Calculated properties

When WMoTe$_{4}$ [P$\bar{6}$m2, #187] is calculated with rVV10, the highest Γ-point phonon frequency of the simulation cell is 272.3 cm-1. We ran HSE06+D3 on ZrTi$_{2}$S$_{3}$H$_{3}$Br$_{3}$ [Cm, #8] and found that its highest Γ-point phonon frequency of the simulation cell is 1363 cm-1 and its ΔH$_{mix}$ relative to ZrSHBr (R3m) and TiSHBr (R3m) is 14.09 meV atom⁻¹. When PbClBr [P3m1, #156] is calculated with r2SCAN+rVV10, the highest Γ-point phonon frequency of the simulation cell is 165.5 cm-1. We ran PBEsol on CaMg2Sb2 [P-3m1] and found that its highest Γ-point phonon frequency of the simulation cell is 244.0 cm-1. We ran r²SCAN on Ag6CuNiIn4 [Cm] and found that its highest Γ-point phonon frequency of the simulation cell is 176.9 cm-1 and its ΔH$_{mix}$ relative to Ag$_{3}$CuIn$_{2}$ (Amm2) and Ag$_{3}$NiIn$_{2}$ (Amm2) is 0.717 meV atom⁻¹. When SrCa$_{3}$F$_{8}$ [Pm$\bar{3}$m, #221] is calculated with r²SCAN, the highest Γ-point phonon frequency of the simulation cell is 398.4 cm-1 and the ΔH$_{mix}$ relative to CaF$_{2}$ (Fm$\bar{3}$m) and SrF$_{2}$ (Fm$\bar{3}$m) is 13.06 meV atom⁻¹. When AuVO$_{3}$ [R$\bar{3}$, #148] is calculated with MACE-MPA-0 (machine-learned potential), the highest Γ-point phonon frequency of the simulation cell is 701.1 cm-1. When Cs$_{2}$Rb$_{6}$TeSe$_{3}$ [Fmm2, #42] is calculated with HSE06, the highest Γ-point phonon frequency of the simulation cell is 100.2 cm-1 and the ΔH$_{mix}$ relative to CsRb$_{3}$Te$_{2}$ (P$\bar{4}$m2) and CsRb$_{3}$Se$_{2}$ (P$\bar{4}$m2) is 4.864 meV atom⁻¹. When HfTi$_{2}$FeOs$_{2}$Al$_{6}$ [Imm2, #44] is calculated with r²SCAN, the highest Γ-point phonon frequency of the simulation cell is 414.8 cm-1 and the ΔH$_{mix}$ relative to HfTi$_{2}$Os$_{3}$Al$_{6}$ (Imm2) and HfTi$_{2}$Fe$_{3}$Al$_{6}$ (Imm2) is -8.058 meV atom⁻¹. We ran PET-OMat-S (machine-learned potential) on L10 PtMn (+2.25% equibiaxial strain in (110)) and found that its highest Γ-point phonon frequency of the simulation cell is 229.1 cm-1. We ran r²SCAN on MgGa$_{2}$SeS$_{2}$Te [P1, #1] and found that its highest Γ-point phonon frequency of the simulation cell is 336.9 cm-1 and its ΔH$_{mix}$ relative to MgGa$_{2}$Se$_{3}$Te (P1) and MgGa$_{2}$S$_{3}$Te (P1) is 1.206 meV atom⁻¹. When Ga$_{4}$As$_{2}$PSb [I$\bar{4}$, #82] is calculated with BEEF-vdW, the highest Γ-point phonon frequency of the simulation cell is 316.8 cm-1 and the ΔH$_{mix}$ relative to Ga$_{4}$P$_{3}$Sb (I$\bar{4}$2m) and Ga$_{4}$As$_{3}$Sb (I$\bar{4}$2m) is 5.390 meV atom⁻¹. When La3ScS [Pm-3m] is calculated with MACE-MPA-0 (machine-learned potential), the highest Γ-point phonon frequency of the simulation cell is 296.4 cm-1. We ran PBEsol on Zn$_{4}$SeS$_{3}$ [P$\bar{4}$3m, #215] and found that its highest Γ-point phonon frequency of the simulation cell is 310.2 cm-1 and its ΔH$_{mix}$ relative to ZnS (F$\bar{4}$3m) and ZnSe (F$\bar{4}$3m) is 7.671 meV atom⁻¹. When BaSrTi$_{2}$N$_{4}$ [I$\bar{4}$, #82] is calculated with r2SCAN+D3(BJ)-ATM, the highest Γ-point phonon frequency of the simulation cell is 846.5 cm-1 and the ΔH$_{mix}$ relative to BaTiN$_{2}$ (I$\bar{4}$2d) and SrTiN$_{2}$ (I$\bar{4}$2d) is 14.58 meV atom⁻¹. We ran r²SCAN on Al$_{3}$GaP$_{2}$AsSb [Pmm2, #25] and found that its highest Γ-point phonon frequency of the simulation cell is 405.8 cm-1 and its ΔH$_{mix}$ relative to Ga$_{4}$P$_{2}$AsSb (Pmm2) and Al$_{4}$P$_{2}$AsSb (Pmm2) is 11.94 meV atom⁻¹. When Sr$_{2}$Ti$_{2}$SnO$_{8}$ [C2/m, #12] is calculated with rigid-ion Morse (force field), the highest Γ-point phonon frequency of the simulation cell is 773.4 cm-1. We ran PET-OMat-S (machine-learned potential) on CrHfAs$_{2}$ [P$\bar{3}$m1, #164] (-2% equibiaxial strain in (0001)) and found that its highest Γ-point phonon frequency of the simulation cell is 238.3 cm-1, its strain-induced change in total energy is 6.166 meV atom⁻¹ and its average of the two in-plane principal stresses (tension taken as positive) is -2.344 GPa. When NaLiSnO$_{3}$ [C2, #5] is calculated with r²SCAN, the highest Γ-point phonon frequency of the simulation cell is 701.3 cm-1. When Co$_{2}$AlRu$_{3}$Cu$_{2}$ [I4mm, #107] is calculated with PET-OMat-S (machine-learned potential), the highest Γ-point phonon frequency of the simulation cell is 306.6 cm-1. When Fr$_{2}$AgBiBr$_{6}$ [Fm$\bar{3}$m, #225] is calculated with PBEsol, the highest Γ-point phonon frequency of the simulation cell is 172.3 cm-1, the isotropic Poisson ratio (VRH) is 0.337, the polycrystalline longitudinal elastic wave velocity v$_{l}$ is 2.614 km/s, the polycrystalline shear wave velocity is 1.296 km/s and the elastic-constant Debye temperature T$_{D}$ is 132.1 K. We ran PBEsol on MgCdZnSe2S [P1] and found that its highest Γ-point phonon frequency of the simulation cell is 338.8 cm-1, its ΔH$_{mix}$ relative to MgCdZnSe$_{3}$ (Cm) and MgCdZnS$_{3}$ (Cm) is -0.029 meV atom⁻¹ and its hole effective mass (harmonic mean over directions) is 0.361 m₀. We ran SevenNet-0 (machine-learned potential) on L12 VPd$_{3}$ and found that its highest Γ-point phonon frequency of the simulation cell is 226.9 cm-1. We ran PBEsol on FrCsKLaI$_{6}$ [F$\bar{4}$3m, #216] and found that its highest Γ-point phonon frequency of the simulation cell is 150.6 cm-1. We ran PET-OMat-S (machine-learned potential) on Mg$_{2}$NbO$_{3}$ [C2/m, #12] and found that its highest Γ-point phonon frequency of the simulation cell is 527.8 cm-1. We ran PET-OMat-S (machine-learned potential) on iron germanide (FeGe) [Pm$\bar{3}$m, #221] and found that its highest Γ-point phonon frequency of the simulation cell is 275.9 cm-1. When mercury sulfide (HgS) [P4$_{2}$/mnm, #136] is calculated with PBEsol, the highest Γ-point phonon frequency of the simulation cell is 294.9 cm-1. When ScBi3As4O16 [P2] is calculated with SevenNet-0 (machine-learned potential), the highest Γ-point phonon frequency of the simulation cell is 809.6 cm-1 and the ΔH$_{mix}$ relative to BiAsO$_{4}$ (Pbcn) and ScAsO$_{4}$ (Pbcn) is 13.81 meV atom⁻¹. When ZrPtS$_{4}$ [C2/m, #12] is calculated with r2SCAN+D3(BJ), the highest Γ-point phonon frequency of the simulation cell is 355.9 cm-1. We ran r²SCAN on Cs$_{3}$Rb$_{3}$Cl$_{2}$Br$_{4}$ [C2, #5] and found that its highest Γ-point phonon frequency of the simulation cell is 117.2 cm-1 and its ΔH$_{mix}$ relative to Cs$_{3}$ClBr$_{2}$ (Immm) and Rb$_{3}$ClBr$_{2}$ (Immm) is 4.740 meV atom⁻¹. When SrPb$_{2}$SiCl$_{2}$ [C2/m, #12] is calculated with LDA, the highest Γ-point phonon frequency of the simulation cell is 326.1 cm-1. We ran r²SCAN on Ba$_{2}$OsO$_{6}$ [P$\bar{3}$m1, #164] and found that its highest Γ-point phonon frequency of the simulation cell is 807.6 cm-1.